Calculated properties

Within HSE03, In₂AlSe₂P₂ (C2/m) (remark: without LO-TO splitting) is found to have a highest optical phonon frequency at Γ of 337 1/cm.
MgHgS2 (R-3m) (+0.5% biaxial strain in the (0001) plane) was studied in r2SCAN (remark: without LO-TO splitting), where its highest optical phonon frequency at Γ equals 388 1/cm.
Ga3AlN4 (I-42m) was studied in PBEsol (remark: without LO-TO splitting), where its highest optical phonon frequency at Γ equals 704 1/cm.
eta-Ti₃N₂ (R3̄m) was studied in HISS (remark: without LO-TO splitting), where its highest optical phonon frequency at Γ equals 586 1/cm.